crystal, space group, case, functional, remark, result
Bi₄GeSnTe₈, Cm, -, MACE-MPA-0+D3(BJ) (machine-learned potential), -, arithmetic mean of the Voigt and Reuss shear moduli 16.52 GPa; Young's modulus (Voigt–Reuss–Hill average) 43.59 GPa; Voigt-Reuss-Hill Poisson ratio ν_VRH 0.320
Hf₂S₆Sn, P3̄1m, "2D sheet, 3 layers", rVV10, -, directionally averaged hole effective mass (harmonic mean) 3.098 m0
GeSbTe₃, -, "As on the Ge site (As_Ge) in a sheet, 25% As", AM05, doubtful, "near-Fermi-level density of states (DOS, window half-width ≈ 0.4 eV) 0.473 states/eV per atom"
Hf5ZrC2P2, Amm2, -, r2SCAN, -, mean interatomic distance between hafnium and its 2 nearest neighbouring atoms 2.285 Å
RhTi₂, I4/mmm, "Au on the Ti site (Au_Ti), 1 in 18", rMS-RPBEl, -, "near-Fermi-level density of states (DOS, window half-width ≈ 0.4 eV) 0.726 states/eV per atom"
Pt₃Se₆Te₂V, P3̄m1, "Bi on the Pt site (Bi_Pt) (next to 6 Te), 1 in 9", r2SCAN+rVV10, -, "near-Fermi-level density of states (DOS, window half-width ≈ 0.4 eV) 0.364 states/eV per atom; spin polarization ratio near the Fermi energy 52.81 %; net spin magnetisation per cell 3.917 Bohr magnetons; largest atomic spin magnetic moment 1.698 Bohr magnetons"
CuNiRu₂(110) slab, P4/mmm, 3.6 Å film, r2SCAN+rVV10, -, surface energy per unit area 2.79 J/m^2
AgGe₄La₂Pd₃, P4̄m2, -, mTASK, -, "near-Fermi-level density of states (DOS, window half-width ≈ 0.4 eV) 0.400 states/eV per atom"
Cd₂ORb₂Se₂(010) slab, C2/m, 8.5 Å film, HISS, -, ionisation energy 5.25 eV
CuScY, P4/nmm, -, r2SCAN, -, lattice parameter a 4.494 Å; cell parameter along the c axis 6.736 Å; density 4.819 g/cc; ⟨dNN⟩ 2.694 Å; minimum distance between any two atoms 2.684 Å
Lu₂SSe, P4/mmm, -, vdW-DF-cx, -, "near-Fermi-level density of states (DOS, window half-width ≈ 0.4 eV) 0.404 states/eV per atom; mixing energy relative to LuS and LuSe in the Fm3̄m structure 32.67 meV atom⁻¹"
Al₃Si₂Y₂, C2/m, -, PBEsol, -, "near-Fermi-level density of states (DOS, window half-width ≈ 0.4 eV) 0.289 states/eV per atom"